Computed values

1. Ru2PtNiAl4 in No. 99, In_Ru center (14-fold site), 1 in 8: MACE-MPA-0 (machine-learned potential) ΔE_sub 2.01 eV
2. Sc3PdGa2 in P4/mmm: LDA (VWN) density of states within about 0.4 eV of the Fermi energy 0.620 states/eV per atom
3. Sr2Pd3GaGe4 in No. 21, Ca_Sr center, 1 in 6: PBEsol density of states within about 0.4 eV of the Fermi energy 0.422 states/eV per atom
4. Ag7Al in No. 123, V_Al^{×} center, 32-atom cell: r²SCAN density of states within about 0.4 eV of the Fermi energy 0.284 states/eV per atom
5. Mo2CoNi3Si6 in Pm: r²SCAN Ni–neighbour distance averaged over the 8 closest atoms 2.375 Å, Co–neighbour distance averaged over the 8 closest atoms 2.352 Å
6. ordered Mg0.5Hg0.5Te in No. 122, (110)-oriented surface, 13.7 Å film: N12 electron affinity (EA) 3.79 eV
7. Y2Sc2InN5 in No. 5: HSE06 Y–neighbour distance averaged over the 6 closest atoms 2.374 Å
8. DyAg2In in No. 225, (110)-oriented surface, 4.9 Å film: TASK net spin moment 1.26 Bohr magnetons per atom
9. Mg3BN3 in P4/mmm, Fe substituting for B, 1 in 8: r²SCAN (remark: doubtful) net spin magnetization integrated over the cell 1 μB
10. Sc3Ti5N8 in No. 166, O_N center (next to 3 Sc and 3 Ti), 6.25% O: PBEsol density of states within about 0.4 eV of the Fermi energy 0.362 states/eV per atom
11. CrPS3Te in No. 12, ultrathin sheet, 1 layer: rVV10 electron affinity (EA) 5.42 eV
12. gallium monoxide in No. 92, (001)-oriented surface, 11.2 Å film: r2SCAN+SOC electron work function 5.39 eV